{"compound": "BeCdGe2As4", "space_group": "I-4", "system": "Sb substituting for Ge (site 1 of 2), 1 in 10", "method": "PBEsol+D3(BJ)", "remark": "doubtful: the moment doesn't fit the electron count, so bands are partly filled on this k-mesh", "total magnetic moment per cell [Bohr magnetons]": 0.557, "largest single-site spin moment (m_max) [Bohr magnetons]": 0.038}
{"compound": "Cu2HgSnTe4", "space_group": "I-42m", "system": "W substituting for Sn, 1 in 4", "method": "OFR2", "remark": "doubtful: the moment doesn't fit the electron count, so bands are partly filled on this k-mesh", "total magnetic moment per cell [Bohr magnetons]": 1.673, "largest single-site spin moment (m_max) [Bohr magnetons]": 1.192}